DFT results

TlCoPuS3 (P21/m); HSE06; calculated E$_g$^dir: 1.56 eV
ZnNa$_2$Po$_2$ (Ibam, No. 72); HSE06; calculated E$_g$^dir: 1.58 eV; calculated band gap in the presence of spin-orbit coupling: 0.77 eV; calculated direct band gap with SOC: 0.77 eV
MoCs$_2$I$_6$ (Fm$\bar{3}$m, No. 225); HSE06; calculated E$_g$^dir: 0.46 eV
AuNa$_2$Rb$_3$Sb$_2$ (R$\bar{3}$m, No. 166); HSE06; calculated E$_g$^dir: 1.92 eV; calculated band gap in the presence of spin-orbit coupling: 1.19 eV; calculated direct band gap with SOC: 1.76 eV
Fr$_2$SiP$_2$ (Ibam, No. 72); HSE06; calculated E$_g$^dir: 2.27 eV; calculated band gap in the presence of spin-orbit coupling: 1.81 eV; calculated direct band gap with SOC: 2.27 eV
FrK2F3 (P-3m1); HSE06; calculated E$_g$^dir: 7.21 eV; calculated band gap in the presence of spin-orbit coupling: 6.94 eV; calculated direct band gap with SOC: 7.11 eV
HfMnSe$_3$ (Ama2, No. 40); r2SCAN+rVV10; calculated E$_g$^dir: 0.87 eV; calculated band gap in the presence of spin-orbit coupling: 0.87 eV
C$_7$H$_5$O$_2$I (P2$_1$, No. 4); HSE06; calculated E$_g$^dir: 3.05 eV; calculated band gap in the presence of spin-orbit coupling: 2.98 eV; calculated direct band gap with SOC: 3.03 eV
PuYSr$_2$O$_6$ (P2$_1$/c, No. 14); HSE06; calculated E$_g$^dir: 3.11 eV
Sc$_2$Sr$_3$O$_5$Cl$_2$ (I4/mmm, No. 139); HSE06; calculated E$_g$^dir: 6.07 eV; calculated band gap in the presence of spin-orbit coupling: 5.78 eV
BaMnO3 (P63cm); HSE06; calculated E$_g$^dir: 4.01 eV
ZrHfCaBaO$_6$ (F$\bar{4}$3m, No. 216); r²SCAN; calculated E$_g$^dir: 4.01 eV; calculated band gap in the presence of spin-orbit coupling: 3.95 eV